SiClI3* decomposition to SiI3* + Cl* on the Si termination of C49-TiSi2(021) in the a < c < b cell setting by RPBE//rev-vdW-DF2 (remark: the path may rise further; only an estimate, as no saddle converged; further bonds break past the saddle; the reactant is unbound in this method, so this means little) => barrier height from the adsorbed reactant to the transition state 0.43 eV
reaction cyclo[CCCHCHCH]* → CCHCHCHC* on Ru/Si-terminated CsCl-type RuSi(110) by r²SCAN+rVV10//rev-vdW-DF2 (remark: the same calculation in rev-vdW-DF2 missed its lab check) => barrier height from the adsorbed reactant to the transition state 0.88 eV
the reaction BH2N(C(CH3)(NCH(CH3)2))(CH(CH3)2)* → iPr-amd* + BH2* on Cu(111), iPr-amd: N,N'-diisopropylacetamidinate by RPBE//rev-vdW-DF2 (remark: the reactant is unbound in this method, so this means little) => barrier height from the adsorbed reactant to the transition state 1.34 eV
ring cleavage of surface-bound cyclo[C(CH2CH3)(O)CCCHCH] to give the open-chain species CH3CH2C(C)(O)CHCHC* on Rh(211) by optB88-vdW//rev-vdW-DF2 (remark: the same calculation in rev-vdW-DF2 missed its lab check) => barrier height from the adsorbed reactant to the transition state 0.63 eV
the reaction CNH2* → NH2* + C* on Mo/N-terminated β-Mo2N(001) by RPBE//rev-vdW-DF2 => barrier height from the adsorbed reactant to the transition state 0.56 eV
the reaction Ir(CH2CHCH2)3* → Ir(CH2CHCH2)2(CH2CCH2)* + H* on Ir(211) by optB88-vdW//rev-vdW-DF2 (remark: the same calculation in rev-vdW-DF2 missed its lab check) => barrier height from the adsorbed reactant to the transition state 1.36 eV, transition-state energy relative to the gas-phase reactant -3.97 eV
elementary step SiHCl2* + * → SiHCl* + Cl* on TaSi2(10-12) with Si termination by rev-vdW-DF2 (remark: this method missed its lab check) => barrier height from the adsorbed reactant to the transition state 0.23 eV
reaction Al(CH3)2(Cp)* → Al(CH3)2* + (Cp)* on Al-terminated Al3Ta(110) by r²SCAN+rVV10//rev-vdW-DF2 (remark: the same calculation in rev-vdW-DF2 missed its lab check; the barrier may be far too high, as the path may not begin at the reactant's lowest pose) => barrier height from the adsorbed reactant to the transition state 0.46 eV, transition-state energy relative to the gas-phase reactant -1.22 eV